We ran MACE-MPA-0 (machine-learned potential) on the (111) face of AuCu3-type LuGa<sub>3</sub> (thickness t = 7.3 Å) and found that its surface energy is 0.9 J/m².
When the (100) surface of rutile SnO2 (P42/mnm) (12.0 Å film) is calculated with GGA-PBE, the surface energy is 1.1 J/m².
When the (100) face of ordered W<sub>0.5</sub>Mo<sub>0.5</sub>GeSi (C2/m) (thickness t = 4.0 Å) is calculated with GGA-PBE, the surface energy is 1.7 J/m².
We ran GGA-PBE on the (110) face of WGeSi (I4mm) (thickness t = 9.3 Å) and found that its surface energy is 1.9 J/m².